DFT results

- PbCdS2 [Pmn21], at 1 GPa: DFT (r2SCAN) D_calc 6.789 g/cc, mean nearest-neighbour distance 2.634 Å, average of the 3 shortest interatomic distances from the Cd site 2.726 Å
- Cd4As3P5 [P2]: hybrid DFT (HSE06) (remark: doubtful: it includes the strain energy of another functional's geometry) E_mix (ref. CdAs2 and CdP2, both I4122) 18.44 meV/atom
- AgCuSb [F-43m, cubic]: BEEF-vdW E_f 0.06 eV per atom
- ScLiSSe [R3m, rhombohedral]: DFT (r2SCAN) D_calc 3.181 g/cc, mean nearest-neighbour distance 2.479 Å, cell parameter a 3.813 Å, unit cell dimension c 20.27 Å, average of the 4 shortest interatomic distances from the Li site 2.553 Å
- Sr2SF2 [I4/mmm, tetragonal]: M05-2X computed energy band gap 7.12 eV
- InTiAl2Sb4 [I-4]: DFT (r2SCAN) V/N 31.5 Å3/atom
- Sc2AsSe [P4/mmm, tetragonal]: DFT-PBEsol bulk modulus B0 93 GPa
- BaNi2Cd [R-3m, rhombohedral], at the lattice parameters of BaRh2Cd: hybrid DFT (HSE06) (remark: without LO-TO splitting) ω_max(Γ) 161 cm-1
- PdNiSi [P4/nmm, tetragonal]: DFT-PBEsol intrinsic resistivity at 300 K 10.0 micro-ohm cm
- In3Al2N4As [R3m, rhombohedral], biaxially strained by -3% in the (10-10) plane, cell otherwise fixed: WC D(E) averaged from about 0.2 eV below to about 0.2 eV above EF 0.049 states/eV per atom
- VPd [Pmma, orthorhombic]: rev-vdW-DF2 softest optical mode frequency at q = 0 (negative if unstable) 73.23 cm-1
- IrRhAl4 [C2/m, monoclinic]: optB88-vdW E_f -0.74 eV per atom
- TlHgRhI6 [P312]: WC effective mass of electrons 0.47 m0
- In4Bi3Sb [P-43m, cubic]: DFT-PBEsol V/N 37.1 Å3/atom
- AlHf4N4 [I4/m, tetragonal], at p = 4 GPa: hybrid DFT (HSE06) V/N 12.0 Å3/atom
- Pb2HfTiO6 [Imm2]: DFT (r2SCAN) (remark: without LO-TO splitting) ω_max(Γ) 797 cm-1
- InAl4SbAs4 [R3m, rhombohedral], +0.5% (11-20) biaxial strain: PET-OMAD-S (machine-learned potential) strain-induced change in total energy 0.438 meV/atom, avg. in-plane stress (+ = tension) 0.577 GPa
- NaTe [P63/mmc]: DFT-PBEsol E_f -0.67 eV per atom; vs observed: NaTe (phase not stated): formation enthalpy -173.3 kJ/mol
- PtZn2Ga [P4/mmm, tetragonal]: DFT-PBEsol (remark: doubtful) ⟨vF⟩ 9.744 10⁵ m/s
- NaCrTiS4 [Cm], at 2.5 GPa: hybrid DFT (HSE06) softest optical mode frequency at q = 0 (negative if unstable) 73.73 cm-1
- Y10PN [P2/m, monoclinic]: PET-OMAD-S (machine-learned potential) softest optical mode frequency at q = 0 (negative if unstable) 35.31 cm-1
- CuSnAsSe [R3m], on the lattice of CuGeAsSe: DFT (r2SCAN) (remark: without LO-TO splitting) ω_max(Γ) 277 cm-1
- Hg2ZnSe2Te [I-4m2]: PET-MAD-S 1.6 (machine-learned potential) V/N 29.0 Å3/atom
- YSbO4 [Cmmm, orthorhombic]: DFT (LDA) E_f -2.69 eV per atom
- AgAsCO [P2_1/m, monoclinic]: HSE06+D3 V/N 22.4 Å3/atom
- Be2SeS [Cmmm]: DFT-PBEsol directional harmonic mean hole mass ⟨1/mh*⟩⁻¹ 0.583 m0, polycrystalline shear modulus in the Voigt-Reuss-Hill approximation 40.80 GPa, Hill-averaged Young's modulus 104.7 GPa, maximum zone-centre vibrational frequency of the computational cell 597.2 cm-1, E_mix (ref. BeS and BeSe, both P42/mnm) 6.497 meV/atom, Hill-averaged Poisson ratio 0.283
- TiCuZnAl [Pmmm, orthorhombic]: MS2 V/N 14.1 Å3/atom
- GaAsS3Se [P1, triclinic]: DFT-PBEsol computed energy band gap 1.11 eV
- CaNi3ZnAl [P2/m, monoclinic], [100] axis strained uniaxially by -0.5%: BEEF-vdW V/N 15.4 Å3/atom
- BaIn2O2 [I4_1/amd, tetragonal]: DFT (r2SCAN) (remark: without LO-TO splitting) ω_max(Γ) 421 cm-1
- V5Sn [Cmmm]: PET-OMat-S (machine-learned potential) V/N 14.7 Å3/atom
- CdLaAuGa [F-43m, cubic]: WC (remark: doubtful) ⟨vF⟩ 8.387 10⁵ m/s